Simulation summary

DFT (LDA) run on Na5Ge2 [R-3m] finished: volume = 22.1 Å³ per atom
HISS run on Mg3Zr4Al [P4/mmm] finished: volume = 21.0 Å³ per atom
r²SCAN+D3(BJ) run on SrHOCl [P63mc] (remark: without LO-TO splitting) finished: top optical phonon = 3774 cm⁻¹
PET-OMAD-S (machine-learned potential) run on HfZr2CN2 [I4mm] finished: energy of formation = -1.67 eV per atom
r²SCAN+rVV10 run on intermetallic NiCu5 [C2/m] finished: density of states within about 0.4 eV of the Fermi level = 0.425 states/eV per atom
DFT-PBEsol run on intermetallic TiTa2Al4 [I4/mmm] (remark: without LO-TO splitting) finished: top optical phonon = 442 cm⁻¹
DFT-r2SCAN run on Tl2SnPbBr6 (thallium tin lead bromide) [R3] finished: theoretical smallest direct gap = 2.386 eV
HISS run on intermetallic ScRhGa5 [P4/mmm] (remark: without LO-TO splitting) finished: top optical phonon = 275 cm⁻¹
DFT-HSE06 run on Ti2RhPtGa2 [P-6m2], +0.8% biaxial strain in the (0001) plane finished: theoretical band gap = 0.00 eV
WC run on intermetallic TiAuIn [F-43m] finished: bulk modulus = 117 GPa
MACE-MPA-0 (machine-learned potential) run on intermetallic Mg6NiPtPd4 [I4/mmm], uniaxial [001] strain of -1.6% (remark: doubtful: it relaxed to a cell whose proportions differ from the given one's by over 8%) finished: volume = 15.7 Å³ per atom
DFT-r2SCAN run on beta-WB [Cmcm], -1.2% uniaxial strain along [010] finished: lowest optical phonon at the zone centre (negative if imaginary) = 159.9 cm⁻¹
DFT-r2SCAN run on chalcopyrite CuGaSe2 [I-42d], under 1 GPa pressure finished: change in volume = -1.359 %
DFT (LDA) run on Cu2CoI4 [I-42m] (remark: doubtful: it includes the strain energy of another functional's geometry) finished: energy of formation = -0.35 eV per atom
DFT-PBEsol run on Na2LaBiTe3S [Pm] finished: shear modulus (Hill average) = 15.74 GPa, Young's modulus (Hill average) = 40.11 GPa, highest zone-centre vibration of the computed cell = 210.2 cm⁻¹, energy of mixing from Na2LaBiTe4 and Na2LaBiS4 in the P2/m structure = 4.925 meV/atom, Poisson's ratio (Hill average) = 0.275, longitudinal speed of sound in a polycrystal = 3.043 km/s
DFT-r2SCAN run on Hf3ZrO [Pm-3m] finished: Poisson's ratio (Hill average) = 0.260, longitudinal speed of sound in a polycrystal = 4.644 km/s, transverse speed of sound in a polycrystal = 2.646 km/s, elastic Debye temperature = 332.9 K
SCAN+rVV10 run on MnRuNiAl [F-43m] finished: volume = 12.4 Å³ per atom
DFT-r2SCAN run on YAlB (yttrium aluminum boride) [Cmcm], fixed YAlC cell finished: mean distance to the nearest neighbour = 2.227 Å, mean distance from the B site to its 2 nearest neighbours = 2.076 Å
DFT-r2SCAN run on Ba2LaAgF8 (barium lanthanum silver fluoride) [I4/mmm] finished: static permittivity = 9.8
DFT-PBEsol run on In2Al2GaSb4As [Imm2] finished: lowest optical phonon at the zone centre (negative if imaginary) = 38.55 cm⁻¹
DFT-r2SCAN run on ordered Hf0.5Zr0.5B2 [Pmmm] finished: energy of formation = -1.07 eV per atom
HSE06+D3 run on α-PtO2 [P-3m1] finished: lowest optical phonon at the zone centre (negative if imaginary) = 543.9 cm⁻¹
DFT-HSE06 run on intermetallic Ti2CuAg3 [P-6m2], biaxially strained by -1.5% in the (11-20) plane finished: density of states within about 0.2 eV of the Fermi level = 0.570 states/eV per atom, energy relative to the unstrained cell = 5.333 meV/atom, mean in-plane stress, positive in tension = -3.789 GPa
PET-OMAD-S (machine-learned potential) run on GaAl4P5 [I-4m2] finished: bulk modulus = 82 GPa